DFT results

r²SCAN+rVV10 gives Si$_{2}$Cl$_{6}$ on an amorphous SiO$_{2}$ film surface with [OH] = 4.1 nm⁻² (non-dissociative adsorption, θ = 0.69 nm⁻²) (remark: one small patch, and a learned potential made the glass; the surface is metastable, as it has a lower form) a surface deformation energy of 0.05 eV, an adsorbate preparation energy of 0.03 eV, an adsorbate-slab interaction energy, excluding deformation energies of -0.86 eV and an E$_{c}$^nl contribution to E$_{ads}$ of -0.54 eV.

r²SCAN+rVV10 predicts that BF$_{3}$-adsorbed hydroxylated m-HfO$_{2}$ ($\bar{1}$11) surface, 2.3 bridging and 2.3 terminal OH groups/nm² (non-dissociative adsorption, θ = 0.76 nm⁻²) has a surface deformation energy of 0.60 eV, an adsorbate preparation energy of 2.01 eV, an adsorbate-slab interaction energy, excluding deformation energies of -4.70 eV, an E$_{c}$^nl contribution to E$_{ads}$ of -0.28 eV, a change in zero-point energy upon adsorption of 0.04 eV and a highest harmonic wavenumber of the adsorbate of 1261 cm⁻¹.

r²SCAN+rVV10 gives an otherwise bare Cu$_{2}$O(111) slab with adsorbed ClSiMe3 (non-dissociative adsorption, θ = 0.81 nm⁻²) (remark: at best metastable, as a reacted form is lower in r2SCAN+rVV10) a surface deformation energy of 0.27 eV, an adsorbate preparation energy of 0.08 eV, an adsorbate-slab interaction energy, excluding deformation energies of -1.39 eV and an E$_{c}$^nl contribution to E$_{ads}$ of -0.37 eV.

r²SCAN+rVV10 predicts that WCl$_{6}$ precursor or reactant on an unpassivated cubic TaN (100) surface, distorted (non-dissociative adsorption, θ = 0.65 nm⁻²) (remark: the thin slab distorts; the surface is metastable, as it has a lower form; at best metastable, as a reacted form is lower in r2SCAN+rVV10) has a surface deformation energy of 0.72 eV, an adsorbate preparation energy of 3.21 eV, an adsorbate-slab interaction energy, excluding deformation energies of -10.07 eV and an E$_{c}$^nl contribution to E$_{ads}$ of -0.78 eV.

r²SCAN+rVV10 predicts that amorphous Si$_{3}$N$_{4}$ with 4.3 NH$_{2}$ and 4.3 NH per nm², with adsorbed SiH$_{3}$(NiPr$_{2}$) (non-dissociative adsorption, θ = 0.86 nm⁻²) (remark: one small patch, and a learned potential made the glass; the surface is metastable, as it has a lower form) has a surface deformation energy of 0.02 eV, an adsorbate preparation energy of 0.02 eV, an adsorbate-slab interaction energy, excluding deformation energies of -0.71 eV and an E$_{c}$^nl contribution to E$_{ads}$ of -0.47 eV.

r²SCAN+rVV10 predicts that NF$_{3}$(ads) on clean Ti(0001) (non-dissociative adsorption, θ = 0.84 nm⁻²) (remark: the slab's magnetism is unchecked; the slab's magnetism is probably much exaggerated; at best metastable, as a reacted form is lower in r2SCAN+rVV10) has a surface deformation energy of 0.04 eV, an adsorbate preparation energy of 0.00 eV, an adsorbate-slab interaction energy, excluding deformation energies of -0.34 eV, an E$_{c}$^nl contribution to E$_{ads}$ of -0.18 eV, a change in zero-point energy upon adsorption of -0.01 eV and a highest harmonic wavenumber of the adsorbate of 852 cm⁻¹.

r²SCAN+rVV10 predicts that P(OEt)3 adsorbed on hydroxylated α-Al2O3(0001), with 15.3 bridging OH per nm² (non-dissociative adsorption, θ = 0.73 nm⁻²) has a surface deformation energy of 0.07 eV, an adsorbate preparation energy of 0.18 eV, an adsorbate-slab interaction energy, excluding deformation energies of -1.30 eV and an E$_{c}$^nl contribution to E$_{ads}$ of -0.61 eV.

r²SCAN+rVV10 predicts that HCOOH adsorption on OH- and H-covered Si(100)-2×1, one OH and one H per dimer, all OH on the same side of the row (non-dissociative adsorption, θ = 0.85 nm⁻²) (remark: at best metastable, as a reacted form is lower in r2SCAN+rVV10) has a surface deformation energy of 0.15 eV, an adsorbate preparation energy of 0.07 eV, an adsorbate-slab interaction energy, excluding deformation energies of -0.95 eV, an E$_{c}$^nl contribution to E$_{ads}$ of -0.17 eV, a change in zero-point energy upon adsorption of 0.04 eV and a highest harmonic wavenumber of the adsorbate of 3042 cm⁻¹.

r²SCAN+rVV10 gives SiHMe3 adsorbed on AlN(0001), with NH2 on three in four of the top Al atoms and NH3 on the rest (non-dissociative adsorption, θ = 1.00 nm⁻²) (remark: the slab has an unscreened polarization field) a surface deformation energy of 0.00 eV, an adsorbate preparation energy of 0.00 eV, an adsorbate-slab interaction energy, excluding deformation energies of -0.35 eV and an E$_{c}$^nl contribution to E$_{ads}$ of -0.24 eV.

r²SCAN+rVV10 gives GaN(0001) with OH on three of every four top Ga atoms and H$_{2}$O on the fourth, with adsorbed NH$_{3}$ (non-dissociative adsorption, θ = 0.95 nm⁻²) (remark: the slab has an unscreened polarization field; the surface is metastable, as it has a lower form; at best metastable, as a reacted form is lower in r2SCAN+rVV10) a surface deformation energy of 0.21 eV, an adsorbate preparation energy of 0.01 eV, an adsorbate-slab interaction energy, excluding deformation energies of -0.82 eV, an E$_{c}$^nl contribution to E$_{ads}$ of -0.12 eV, a change in zero-point energy upon adsorption of 0.10 eV and a highest harmonic wavenumber of the adsorbate of 3593 cm⁻¹.

r²SCAN+rVV10 gives AsH3 adsorbed on bare TiN(100) (coverage 0.86 per nm², intact) (remark: the program warned about an electronic state) a surface deformation energy of 0.04 eV, an adsorbate preparation energy of 0.02 eV, an adsorbate-slab interaction energy, excluding deformation energies of -0.63 eV, an E$_{c}$^nl contribution to E$_{ads}$ of -0.21 eV, a change in zero-point energy upon adsorption of 0.04 eV and a highest harmonic wavenumber of the adsorbate of 2198 cm⁻¹.

r²SCAN+rVV10 gives clean TaC(100) with adsorbed SiCl$_{4}$ (non-dissociative adsorption, θ = 0.78 nm⁻²) a surface deformation energy of 0.72 eV, an adsorbate preparation energy of 4.27 eV, an adsorbate-slab interaction energy, excluding deformation energies of -7.38 eV, an E$_{c}$^nl contribution to E$_{ads}$ of -0.68 eV, a change in zero-point energy upon adsorption of 0.00 eV and a highest harmonic wavenumber of the adsorbate of 768 cm⁻¹.

r²SCAN+rVV10 gives benzene adsorbed on hydroxylated monoclinic ZrO2(-111), with 4.5 bridging OH per nm² (non-dissociative adsorption, θ = 0.75 nm⁻²) a surface deformation energy of 0.05 eV, an adsorbate preparation energy of 0.01 eV, an adsorbate-slab interaction energy, excluding deformation energies of -0.84 eV and an E$_{c}$^nl contribution to E$_{ads}$ of -0.41 eV.

r²SCAN+rVV10 gives pyridine adsorbed on diamond(100)-(2×1), with one H on each dimer atom (coverage 0.99 per nm², intact) a surface deformation energy of 0.00 eV, an adsorbate preparation energy of 0.00 eV, an adsorbate-slab interaction energy, excluding deformation energies of -0.40 eV and an E$_{c}$^nl contribution to E$_{ads}$ of -0.30 eV.

r²SCAN+rVV10 gives SnF4 adsorbed on bare Cu(111) (coverage 1.14 per nm², intact) (remark: partly dissociated, with a bond stretched by over 18%) a surface deformation energy of 0.11 eV, an adsorbate preparation energy of 5.87 eV, an adsorbate-slab interaction energy, excluding deformation energies of -8.64 eV, an E$_{c}$^nl contribution to E$_{ads}$ of -0.44 eV, a change in zero-point energy upon adsorption of -0.03 eV and a highest harmonic wavenumber of the adsorbate of 436 cm⁻¹.

r²SCAN+rVV10 predicts that SiH$_{3}$ on (1×1)-H/Ru(0001), H at fcc sites (non-dissociative adsorption, θ = 0.99 nm⁻²) (remark: a bond of the surface opens) has a surface deformation energy of 1.29 eV, an adsorbate preparation energy of 0.57 eV, an adsorbate-slab interaction energy, excluding deformation energies of -3.81 eV, an E$_{c}$^nl contribution to E$_{ads}$ of -0.25 eV, a change in zero-point energy upon adsorption of 0.12 eV and a highest harmonic wavenumber of the adsorbate of 2178 cm⁻¹.

r²SCAN+rVV10 gives CH$_{4}$ on the unpassivated (10$\bar{1}$0) face of wurtzite ZnO (non-dissociative adsorption, θ = 0.75 nm⁻²) a surface deformation energy of 0.02 eV, an adsorbate preparation energy of 0.02 eV, an adsorbate-slab interaction energy, excluding deformation energies of -0.36 eV, an E$_{c}$^nl contribution to E$_{ads}$ of -0.13 eV, a change in zero-point energy upon adsorption of 0.03 eV and a highest harmonic wavenumber of the adsorbate of 3143 cm⁻¹.

r²SCAN+rVV10 predicts that Cl$_{2}$ adsorbed on OH-terminated 4H-SiC(0001), with one OH on each top Si atom (non-dissociative adsorption, θ = 1.02 nm⁻²) (remark: an idealized termination) has a surface deformation energy of 0.02 eV, an adsorbate preparation energy of 0.00 eV, an adsorbate-slab interaction energy, excluding deformation energies of -0.29 eV, an E$_{c}$^nl contribution to E$_{ads}$ of -0.13 eV, a change in zero-point energy upon adsorption of 0.02 eV and a highest harmonic wavenumber of the adsorbate of 518 cm⁻¹.

r²SCAN+rVV10 predicts that SiMe3(NMe2) adsorbed on bare β-Ga2O3(010) (non-dissociative adsorption, θ = 0.73 nm⁻²) (remark: the surface is metastable, as it has a lower form) has a surface deformation energy of 0.56 eV, an adsorbate preparation energy of 0.34 eV, an adsorbate-slab interaction energy, excluding deformation energies of -2.98 eV and an E$_{c}$^nl contribution to E$_{ads}$ of -0.54 eV.

r²SCAN+rVV10 predicts that SiHCl3 adsorbed on amorphous InGaZnO4 with 6.9 OH per nm² (coverage 0.86 per nm², intact) (remark: one small patch, and a learned potential made the glass; the surface is metastable, as it has a lower form; at best metastable, as a reacted form is lower in r2SCAN+rVV10; a bond of the surface opens) has a surface deformation energy of 2.70 eV, an adsorbate preparation energy of 2.71 eV, an adsorbate-slab interaction energy, excluding deformation energies of -6.75 eV, an E$_{c}$^nl contribution to E$_{ads}$ of -0.55 eV, a change in zero-point energy upon adsorption of 0.02 eV and a highest harmonic wavenumber of the adsorbate of 1649 cm⁻¹.

r²SCAN+rVV10 predicts that H2 adsorbed on Ge(100)-(2×1), with one H on each dimer atom (coverage 0.78 per nm², intact) has a surface deformation energy of 0.00 eV, an adsorbate preparation energy of 0.00 eV, an adsorbate-slab interaction energy, excluding deformation energies of -0.05 eV, an E$_{c}$^nl contribution to E$_{ads}$ of -0.05 eV, a change in zero-point energy upon adsorption of 0.04 eV and a highest harmonic wavenumber of the adsorbate of 4383 cm⁻¹.

r²SCAN+rVV10 predicts that trifluoroacetylacetone (enol) adsorbed on bare Mo(110) (non-dissociative adsorption, θ = 0.89 nm⁻²) has a surface deformation energy of 0.30 eV, an adsorbate preparation energy of 3.71 eV, an adsorbate-slab interaction energy, excluding deformation energies of -7.21 eV and an E$_{c}$^nl contribution to E$_{ads}$ of -0.77 eV.

r²SCAN+rVV10 predicts that TiBr$_{4}$ on hydroxylated anatase TiO$_{2}$(001) with 4.7 terminal OH per nm² (non-dissociative adsorption, θ = 0.78 nm⁻²) (remark: the real surface's reconstruction is left out) has a surface deformation energy of 2.11 eV, an adsorbate preparation energy of 1.86 eV, an adsorbate-slab interaction energy, excluding deformation energies of -4.92 eV, an E$_{c}$^nl contribution to E$_{ads}$ of -0.64 eV, a change in zero-point energy upon adsorption of 0.02 eV and a highest harmonic wavenumber of the adsorbate of 666 cm⁻¹.

r²SCAN+rVV10 predicts that HCOOH on bare alpha-MoO$_{3}$(010) (non-dissociative adsorption, θ = 0.77 nm⁻²) has a surface deformation energy of 0.07 eV, an adsorbate preparation energy of 0.02 eV, an adsorbate-slab interaction energy, excluding deformation energies of -0.59 eV, an E$_{c}$^nl contribution to E$_{ads}$ of -0.20 eV, a change in zero-point energy upon adsorption of 0.04 eV and a highest harmonic wavenumber of the adsorbate of 3580 cm⁻¹.